| compound | symmetry | method | remark | mean magnitude of the group velocity on the Fermi surface [10⁵ m/s] |
|---|---|---|---|---|
| Fe2GeSi | P4/mmm, tetragonal | LDA | doubtful | 2.341 |
| Sr2RhGa | R3m, rhombohedral | PBEsol | doubtful | 3.804 |
| Ca2PtAu | P4/mmm | r2SCAN+SOC | - | 6.504 |
| MgNbPt2 | P4/mmm | r²SCAN | doubtful | 6.233 |
| NiAs-type nickel(II) sulfide | - | PBEsol | doubtful | 3.694 |
| VPd2Cu | P4/mmm, tetragonal | vdW-DF3-opt1 | doubtful | 3.369 |
| InSn2 | I4/mmm | TM | doubtful | 11.05 |
| Mg2PtSn | P4/mmm | r²SCAN | - | 7.922 |
| Ca2NiCu | R3m, rhombohedral | LDA | doubtful | 3.907 |
| L12 AgCu3 | Pm-3m, cubic | PBEsol | doubtful | 8.434 |
| MgSc2Zn | P4/mmm | r²SCAN | doubtful | 2.268 |
| BaGa | P63/mmc, hexagonal | PBEsol | doubtful | 3.694 |
| AuSnBi | F-43m | vdW-DF-C09 | - | 7.515 |
| Ba2PtGa | R3m, rhombohedral | HSE06 | doubtful | 2.922 |
| SrCu | R-3m | optB88-vdW | doubtful | 4.517 |
| Ti2MoNi | P4/mmm, tetragonal | HSE06 | doubtful | 4.350 |
| ZnAl3 | P4/mmm | r2SCAN+D3(BJ)-ATM | doubtful | 10.91 |
| Ca2MgAu | P4/mmm, tetragonal | r²SCAN | - | 5.283 |
| TaNb2Al | P4/mmm, tetragonal | PBEsol | doubtful | 3.488 |
| RhNi | I41/amd | mBEEF | - | 2.749 |
| Ta2MoFe | Fm-3m | HSE06 | doubtful | 5.018 |
| Ir3Rh | Pm-3m | LDA | doubtful | 5.676 |
| La2IrAg | R-3m, rhombohedral | PBEsol | - | 4.146 |
| TiMoAl2 | Imm2, orthorhombic | optB88-vdW | - | 2.592 |